We ran DFT-r2SCAN on MnPt5 (space group Cmmm, no. 65) and found that its site magnetic moment (max.) is 4.09 μB, its μ0M is 0.67 T, its magnitude of the spin polarisation P at the Fermi energy is 23 % and its energy of the lowest non-ferromagnetic order relative to the ferromagnetic state is 5 meV per magnetic atom.